Simulation summary

At the r²SCAN level, a freestanding 3.07 nm (111) film of Al₃Sc (space group No. 221) (slab of 13 atomic layers, ordered O adlayer (3.5 atoms/nm²) on the top surface) (remark: not checked against measurements) shows an adsorption energy per O atom relative to ½ O₂ (negative = bound, no ZPE) of -4.84 eV.